First-principles data

Compound & Symmetry & Case & Theory & Magnetic moment per atom [μ_B/atom] \\
\hline
Co4Ag2AlSn & P4/mmm & 1 + 1 superlattice & PBEsol+SOC & 0.47 \\